formula  symmetry  theory  result
AgInGeS4  I-4  r²SCAN shifted to the HSE06 gap  calculated absorption onset energy minus bandgap 0.13 eV; threshold energy for direct absorption of 10 per micrometer 3.45 eV; optical absorption coefficient for vertical transitions at a wavelength of 589 nm 0.00 per μm; η_max of an ideal 0.5 μm thick solar cell (direct transitions only) 8.4 %
Ag2CuGeS4  Pmn21  r²SCAN  (ρλ)_max (worst transport axis) 38.4 ×10⁻¹⁶ Ω m²
Tl2Hg3F8  C2/m  r²SCAN  d_NN(Hg–F) 2.28 Å; d_NN(Tl–F) 2.64 Å
Ca2CoSn8  P4/mmm  r²SCAN  shear modulus G 25.1 GPa; E-modulus 64.9 GPa; Poisson's coefficient ν 0.29; crystal density 6.70 g/cm^3; bulk modulus B 52.2 GPa; Ranganathan–Ostoja-Starzewski anisotropy index 0.32
BaNi3  R-3m  r²SCAN  NN Ni–Ni separation 2.37 Å; d_NN(Ba–Ni) 2.88 Å
Zn2Sn3O8  C2/m  r²SCAN  zinc 3d occupation number per atom 9.9; centre of gravity of the occupied Zn 3d states with respect to the top of the valence band -4.21 eV; tin 5s occupation number per atom 0.7; centre of gravity of the occupied Sn 5s states with respect to the top of the valence band -6.46 eV; tin 5p occupation number per atom 0.9; centre of gravity of the occupied Sn 5p states with respect to the top of the valence band -3.84 eV
Mo6RuGa  Pm-3  r²SCAN  absorptive part of the interband relative permittivity at 0.5 eV 112; absorptive part of the interband relative permittivity at 0.75 eV 59; absorptive part of the interband relative permittivity at 1 eV 71; absorptive part of the interband relative permittivity at 1.25 eV 52; absorptive part of the interband relative permittivity at 1.5 eV 46; absorptive part of the interband relative permittivity at 2 eV 45
Sc4RuIn  C2/c  r²SCAN  In quadrupolar coupling magnitude 170 MHz; highest In NQR frequency 27.8 MHz
CaMn3O(PO4)3  P21/m  HSE06  calculated lowest direct bandgap 2.32 eV
C12H10I3N2Sb  P-1  r²SCAN+rVV10  m_e* at 11° from the (010) plane normal 3.3 m_e; electron effective mass along a direction 21° from [101] 3.7 m_e; electron effective mass along a direction 10° from [10−1] 20 m_e
Y3InTe2  Immm  r²SCAN+rVV10  zz component of the In electric-field-gradient tensor in its principal axis system 10.0 ×10²¹ V/m²; η_Q(In) 0.38; In quadrupolar coupling magnitude 187 MHz; highest In NQR frequency 30.8 MHz; zz component of the Te electric-field-gradient tensor in its principal axis system -1.78 ×10²¹ V/m²; η_Q(Te) 0.82
Nb9Ni4Si  I4/mcm  r²SCAN  zz component of the Si electric-field-gradient tensor in its principal axis system 4.01 ×10²¹ V/m²; η_Q(Si) 0.00
Sr2AuScO6  Fm-3m  HSE06  calculated lowest direct bandgap 3.27 eV; calculated energy gap including spin-orbit interaction 3.20 eV; calculated smallest direct gap including spin–orbit coupling (SOC) 3.20 eV
WCrCoIr  Pmmm  r²SCAN  plasma energy 5.31 eV; square root of the mean-square Fermi velocity 4.28 ×10⁵ m/s; ρ_0λ product 8.36 ×10⁻¹⁶ Ω m²; ħω_p,min 4.98 eV; largest intraband plasma frequency 5.74 eV; resistivity–mean free path product along the best axis 7.84 ×10⁻¹⁶ Ω m²
Co3IrAl4  P4/mmm  r²SCAN  site-projected magnetic moment of Ir -0.06 Bohr magnetons
MgGa3Al2  Cmmm  r²SCAN  position of the reflectivity dip 740 nm; reflectivity at the dip 82 %
Ag3Zn5  Cmmm  r²SCAN  absorptive part of the interband relative permittivity at 3 eV 7.2; absorptive part of the interband relative permittivity at 5 eV 2.6
K3Ca2NpO6  C2/m  r²SCAN  calculated band gap 1.1 eV
La3O4At  P4/mmm  r²SCAN  E_above_hull 0.0 meV/atom; crystal density 6.66 g/cm^3; formation energy per atom including spin-orbit coupling -3.379 eV per atom
In2Te3  P-3m1  r²SCAN+rVV10  electronic density of states at the Fermi level N(E_F) 0.37 per eV per atom
C15H14N2OS  P-1  HSE06  calculated band gap 3.6 eV
Sc5As2P2  Cmce  r²SCAN  site-projected magnetic moment of As -0.03 Bohr magnetons
RuRh2  I4/mmm  r²SCAN  d_NN(Ru–Rh) 2.65 Å
GdYCBr2  P3m1  r²SCAN+rVV10  bromine 4p occupation number per atom 5.3; centre of gravity of the occupied Br 4p states with respect to the top of the valence band -3.23 eV